Formula  Case  Theory  Remark  Core-level Cl 2p3/2 binding-energy shift (relative to Cl bonded to Si in gaseous SiMe2Cl2, after adding the adsorbate-free surface's work function) [eV]
bare CoSi2(111), ending in a Si-Co-Si trilayer  Cl atom (in C2H6ClSi; bonded to Si) of reacted SiMe2Cl2 (split into C2H6ClSi (on Co) and Cl (on Co and Si)), coverage 0.91 per nm²  PBEsol ΔSCF on r2SCAN+rVV10 geometries  not checked against measurements; other products may be lower  -2.28